When substitutional Zn on the Si site in zinc-blende Si0.5Ge0.5 (an ordered alloy, charge 0, spin 1, about C3v symmetry, nucleus: Ge with 1 Zn at 2.37 Å and 3 Si at 2.39 Å, 3.99 Å from the atom with the most spin) is calculated with HSE06 hybrid DFT (remark: probably depends on the cell's size; rough, as it's sensitive to the k-mesh; the isotropic part lacks core polarization), the principal ⁷³Ge hyperfine value (smallest in size) is 3.61 MHz, the principal ⁷³Ge hyperfine value (middle in size) is 3.61 MHz and the principal ⁷³Ge hyperfine value (largest in size) is 4.62 MHz.

When substitutional N on the O site next to substitutional Y on the Ge site in quartz-type GeO2 (charge +1, spin 1/2, about C1 symmetry, nucleus: Ge with 4 O at 1.70 to 1.84 Å, 2.73 Å from the atom with the most spin) is calculated with HSE06 hybrid DFT (remark: a lower, rearranged state exists; the isotropic part lacks core polarization), the principal ⁷³Ge hyperfine value (smallest in size) is 5.01 MHz, the principal ⁷³Ge hyperfine value (middle in size) is 5.54 MHz and the principal ⁷³Ge hyperfine value (largest in size) is 5.93 MHz.

We ran HSE06 hybrid DFT on an interstitial Co atom in diamond-cubic Ge (Fd-3m) (at the measured lattice, charge +1, spin 1, about Td symmetry, nucleus: Ge with 4 Ge at 2.45 Å, 4.69 Å from the atom with the most spin, mean of 12 alike) (remark: the isotropic part lacks core polarization) and found that its principal ⁷³Ge hyperfine value (smallest in size) is -1.68 MHz, its principal ⁷³Ge hyperfine value (middle in size) is -1.70 MHz and its principal ⁷³Ge hyperfine value (largest in size) is -2.19 MHz.